* Al12O17 (space group Cmcm): HSE06 calculated band gap 3.17 eV
* ordered BiSbTe0.5Se2.5 (space group P-1): HSE06 calculated band gap 0.71 eV
* TiZn4O5 (space group P-6m2): r2SCAN+U calculated band gap 0.00 eV
* MgBa2TeO6 (space group Fm-3m): DD-r2SCANH with spin-orbit coupling calculated band gap 5.30 eV